With r2SCAN + Landauer transport, we obtain for Mo at the Σ5 (310)[001] symmetric tilt grain boundary in fcc Cu (substituting for Cu, 2.47 solute atoms per nm²) (remark: this method missed its lab check on pure metals' clean boundaries; what a magnetic solute adds depends strongly on the functional; the functionals differ on the solute's moment; may not be converged) a change in specific resistance relative to the clean grain boundary of 0.454 fΩ m², a Sharvin-corrected specific resistance of 0.606 fΩ m², a R̄ of 41.0 % and a ballistic Landauer conductance per unit area of 0.6758 ×10¹⁵ S/m².
With PBEsol + Landauer transport, we obtain for Ni substituting for Al at the Σ5 (210)[001] symmetric tilt grain boundary in CsCl-type NiAl (1.36 solute atoms per nm²) (remark: the same calculation in r2SCAN missed its lab check on pure metals' clean boundaries; may not be converged) a change in specific resistance relative to the clean grain boundary of 0.058 fΩ m², a Sharvin-corrected specific resistance of 0.841 fΩ m², a R̄ of 46.2 % and a ballistic Landauer conductance per unit area of 0.5500 ×10¹⁵ S/m².